First-principles data

Compound & Symmetry & Method & Remark & Result & observed \\
\hline
usovite-type Ba$_2$CaCoV$_2$F$_{14}$ & - & r2SCAN+U & - & largest local moment 2.62 μ_B; net magnetization 0.00 T; energetic preference for ferromagnetism over the lowest-lying alternative ordering -4 meV per magnetic atom & - \\
V$_3$Al$_2$O & P4$_1$32, #213 & r²SCAN & the magnetic order is undecided & largest local moment 1.03 μ_B; net magnetization 0.00 T; magnitude of the spin polarisation P at the Fermi energy 0.00 %; energetic preference for ferromagnetism over the lowest-lying alternative ordering -38 meV per magnetic atom & - \\
MnPdSb$_6$ & C2/m, #12 & r²SCAN & - & largest local moment 3.55 μ_B; net magnetization 0.00 T; magnitude of the spin polarisation P at the Fermi energy 0.00 %; energetic preference for ferromagnetism over the lowest-lying alternative ordering -101 meV per magnetic atom & - \\
Gd$_2$Ni$_7$ & R$\bar{3}$m, #166 & r²SCAN & - & largest local moment 7.12 μ_B; net magnetization 1.16 T; magnitude of the spin polarisation P at the Fermi energy 51 %; energetic preference for ferromagnetism over the lowest-lying alternative ordering -30 meV per magnetic atom & Gd2Ni7 (phase not stated): saturation moment per atom = 1.406 μB (probably not fully saturated) \\
Fe$_5$B$_6$ & Cmmm, #65 & r²SCAN & - & largest local moment 1.90 μ_B; net magnetization 1.22 T; magnitude of the spin polarisation P at the Fermi energy 44 %; energetic preference for ferromagnetism over the lowest-lying alternative ordering 7 meV per magnetic atom & - \\
Ti$_3$InB & Pm$\bar{3}$m, #221 & r²SCAN & - & largest local moment 0.20 μ_B; net magnetization 0.00 T; magnitude of the spin polarisation P at the Fermi energy 0.00 %; energetic preference for ferromagnetism over the lowest-lying alternative ordering -7 meV per magnetic atom & - \\
Mn2RhSn3 & Cmmm & r²SCAN & - & largest local moment 3.66 μ_B; net magnetization 0.00 T; magnitude of the spin polarisation P at the Fermi energy 0.00 %; energetic preference for ferromagnetism over the lowest-lying alternative ordering -123 meV per magnetic atom & - \\
V$_3$Si$_2$O$_8$ & Cmce, #64 & r²SCAN & - & largest local moment 1.77 μ_B; net magnetization 0.00 T; energetic preference for ferromagnetism over the lowest-lying alternative ordering -118 meV per magnetic atom & - \\